When AlGaPAs (Cm) is calculated with SevenNet-0 (machine-learned potential), the highest zone-centre vibration of the computed cell is 379.2 cm⁻¹ and the energy of mixing from Ga2PAs and Al2PAs in the P3m1 structure is -4.489 meV/atom.

We ran vdW-DF2 on Ag substituting for Zn (site 1 of 2) in MgZnTe2 (R3m) (1 in 8) (remark: doubtful) and found that its net spin moment of the cell is 0.486 μB and its largest spin moment on one atom is 0.094 μB.